When Na10LiAl11O22 in #8 is calculated with DFT-r2SCAN, the rigidity modulus is 47 GPa and the modulus of elasticity is 119 GPa.
When MgRhSn2 in #14 is calculated with DFT-r2SCAN, the rigidity modulus is 25 GPa and the modulus of elasticity is 69 GPa.
When Tb5ZrN6 in #12 is calculated with DFT-r2SCAN, the rigidity modulus is 137 GPa and the modulus of elasticity is 331 GPa.
We ran r2SCAN+D4 on CuGa2O3(OH) in #1 and found that its rigidity modulus is 23 GPa and its modulus of elasticity is 62 GPa.
We ran DFT-r2SCAN on Cs5In(CN2)3 in #1 and found that its rigidity modulus is 5 GPa and its modulus of elasticity is 15 GPa.
When InGaAs2 in I-42d is calculated with r2SCAN+rVV10, the rigidity modulus is 37 GPa and the modulus of elasticity is 93 GPa.
We ran DFT-r2SCAN on Cs5BaPd9Se12 in #42 and found that its rigidity modulus is 8 GPa and its modulus of elasticity is 22 GPa.
We ran r2SCAN+rVV10 on Cu2MgI4 in #121 and found that its rigidity modulus is 11 GPa and its modulus of elasticity is 29 GPa.
When Ca33Mn4GeO38 in #146 is calculated with r2SCAN+U, the rigidity modulus is 74 GPa and the modulus of elasticity is 182 GPa.
When Zr2MoCN2 in #139 is calculated with DFT-r2SCAN, the rigidity modulus is 156 GPa and the modulus of elasticity is 393 GPa.
We ran DFT-r2SCAN on CsBa7Ir12O36(O2) in P1 and found that its rigidity modulus is 48 GPa and its modulus of elasticity is 124 GPa.
We ran DFT-r2SCAN on Zr18SnAs9Te17 in #156 and found that its rigidity modulus is 14 GPa and its modulus of elasticity is 37 GPa.
We ran DFT-r2SCAN on CoZn2 in #164 and found that its rigidity modulus is 37 GPa and its modulus of elasticity is 100 GPa.
We ran DFT-r2SCAN on RhPt2Cu in #166 and found that its rigidity modulus is 90 GPa and its modulus of elasticity is 241 GPa.
When NaC6 in P6/mmm is calculated with DFT-r2SCAN, the rigidity modulus is 93 GPa and the modulus of elasticity is 226 GPa.
When alpha-VO(SO4) is calculated with r2SCAN+U, the rigidity modulus is 49 GPa and the modulus of elasticity is 112 GPa.
We ran DFT-PBEsol on Ta7WSi16 in #152 and found that its rigidity modulus is 153 GPa and its modulus of elasticity is 366 GPa.
When Y2Hf2O7 pyrochlore is calculated with r2SCAN+rVV10, the rigidity modulus is 104 GPa and the modulus of elasticity is 263 GPa.
When Sc4TaC4Br in #194 is calculated with DFT-r2SCAN, the rigidity modulus is 97 GPa and the modulus of elasticity is 237 GPa.
We ran r2SCAN+rVV10 on GaSCl in #160 and found that its rigidity modulus is 17 GPa and its modulus of elasticity is 43 GPa.
We ran DFT-r2SCAN on CrRh2Ir4 in P-31m and found that its rigidity modulus is 168 GPa and its modulus of elasticity is 425 GPa.
We ran r2SCAN+rVV10 on RbNa6Zn8InF24 in R3 and found that its rigidity modulus is 34 GPa and its modulus of elasticity is 90 GPa.
We ran DFT-r2SCAN on TaNbHg in #129 and found that its rigidity modulus is 27 GPa and its modulus of elasticity is 75 GPa.
When Zn3Re4Si5O6N10 in #6 is calculated with DFT-PBEsol, the rigidity modulus is 147 GPa and the modulus of elasticity is 373 GPa.